Simulation summary

Within r²SCAN+rVV10, monoclinic niobium(IV) telluride in C2/m is found to have a nearest neighbours (Nb–Te) of 2.67 Å. Within r²SCAN+U+rVV10, monoclinic NH₄Ni(HCO₂)Cl₂ in C2/c is found to have a nearest neighbours (N–H) of 1.02 Å, a nearest neighbours (H–C) of 1.10 Å, a nearest neighbours (C–O) of 1.26 Å, a nearest neighbours (Ni–O) of 2.04 Å and a nearest neighbours (H–Cl) of 2.41 Å. Within r2SCAN, rhombohedral CrAl₃Mg₂S₈ in R3̄m is found to have a nearest neighbours (Mg–S) of 2.41 Å, a nearest neighbours (Al–S) of 2.43 Å and a nearest neighbours (Cr–S) of 2.43 Å. Within r2SCAN, Sr2ErCu2GaO7 in Ima2 is found to have a nearest neighbours (Ga–O) of 1.83 Å, a nearest neighbours (Cu–O) of 1.91 Å, a nearest neighbours (Er–O) of 2.31 Å and a nearest neighbours (Sr–O) of 2.45 Å. Within r²SCAN+rVV10, rhombohedral Bi₂SrTe₄ in R3̄m is found to have a nearest neighbours (Bi–Te) of 3.07 Å and a nearest neighbours (Sr–Te) of 3.29 Å. tetragonal argentic oxide was studied in r2SCAN, where its nearest neighbours (Ag–O) equals 2.03 Å. Cs2U2O7 in C2/m was studied in r2SCAN, where its nearest neighbours (U–O) equals 1.85 Å and its nearest neighbours (Cs–O) equals 2.95 Å. Within r2SCAN, cubic Ag₃SO₄F in P4̄3m is found to have a nearest neighbours (S–O) of 1.49 Å, a nearest neighbours (Ag–O) of 2.47 Å and a nearest neighbours (Ag–F) of 2.50 Å. Within r²SCAN+rVV10, tetragonal Al₂CaTe₄ in P4/nbm is found to have a nearest neighbours (Al–Te) of 2.62 Å and a nearest neighbours (Ca–Te) of 3.41 Å. paralstonite barium calcium carbonate was studied in r2SCAN, where its nearest neighbours (C–O) equals 1.29 Å, its nearest neighbours (Ca–O) equals 2.37 Å and its nearest neighbours (Ba–O) equals 2.79 Å. Within r²SCAN+U+rVV10, hexagonal Cr₂In₃Cl₉ in P6₃/mmc is found to have a nearest neighbours (Cr–Cl) of 2.29 Å and a nearest neighbours (In–Cl) of 3.15 Å. Within r²SCAN+U, NaFe(SO4)2 in C2/m is found to have a nearest neighbours (S–O) of 1.44 Å, a nearest neighbours (Fe–O) of 1.96 Å and a nearest neighbours (Na–O) of 2.38 Å. Within r²SCAN+rVV10, tetragonal lanthanum oxide iodide (LaOI) in P4/nmm is found to have a nearest neighbours (La–O) of 2.39 Å and a nearest neighbours (La–I) of 3.48 Å. tetragonal ZrBa₂Te₂S₂ in I4/mmm was studied in r²SCAN+rVV10, where its nearest neighbours (Zr–S) equals 2.51 Å, its nearest neighbours (Zr–Te) equals 2.93 Å and its nearest neighbours (Ba–S) equals 3.39 Å. Within r²SCAN+U, orthorhombic iron(III) oxyfluoride (FeOF) in Pmn2₁ is found to have a nearest neighbours (Fe–O) of 1.88 Å and a nearest neighbours (Fe–F) of 2.11 Å. Ca2TiNbO6 in P21/m was studied in r²SCAN+U, where its nearest neighbours (Nb–O) equals 1.98 Å, its nearest neighbours (Ti–O) equals 2.00 Å and its nearest neighbours (Ca–O) equals 2.34 Å. monoclinic V₂FeAg₃O₈ in C2/c was studied in r²SCAN+U, where its nearest neighbours (V–O) equals 1.69 Å, its nearest neighbours (Fe–O) equals 1.99 Å and its nearest neighbours (Ag–O) equals 2.30 Å. ZnMnF4 in P21/c was studied in r²SCAN+U, where its nearest neighbours (Zn–F) equals 2.02 Å and its nearest neighbours (Mn–F) equals 2.09 Å. Cr3C2 in Pnma was studied in r2SCAN, where its nearest neighbours (Cr–C) equals 2.01 Å. Within r2SCAN, Tl3HfF7 in R3m is found to have a nearest neighbours (Hf–F) of 2.04 Å and a nearest neighbours (Tl–F) of 2.70 Å. rhombohedral ordered GeTe₀.₅Se₀.₅ in R3m was studied in r²SCAN+rVV10, where its nearest neighbours (Ge–Se) equals 2.61 Å and its nearest neighbours (Ge–Te) equals 2.75 Å. cubic Rh₄InLiO₈ in F4̄3m was studied in r2SCAN, where its nearest neighbours (Rh–O) equals 2.03 Å, its nearest neighbours (In–O) equals 2.07 Å and its nearest neighbours (Li–O) equals 2.07 Å. trigonal CoZnSrF₆ in P3̄1c was studied in r²SCAN+U, where its nearest neighbours (Zn–F) equals 2.03 Å, its nearest neighbours (Co–F) equals 2.04 Å and its nearest neighbours (Sr–F) equals 2.44 Å. Within r2SCAN, tetragonal BeMgSi₂As₄ in I4̄ is found to have a nearest neighbours (Be–As) of 2.31 Å, a nearest neighbours (Si–As) of 2.36 Å and a nearest neighbours (Mg–As) of 2.54 Å.